Simulation summary

Task: estimate the r²SCAN+rVV10 result for the band of the O-H stretch of weakly hydrogen-bonded OH bonded to Si (one mode per cell) at the reacting site after the step O-HfCl3* + MeNH2 → O-HfCl2(NHMe)* + HCl (earlier: HfCl4 binds at O-H and loses Cl as HCl) on alpha-cristobalite SiO2 (101) surface carrying 4.9 × 10¹⁴ single silanols/cm² (lateral cell size 1.6 nm²) (remark: such values missed their lab check in r2SCAN+rVV10; the product may have lower forms).
Answer: ν̃_harm 3794 cm-1 and harmonic wavenumber with deuterium substituted for hydrogen 2764 cm-1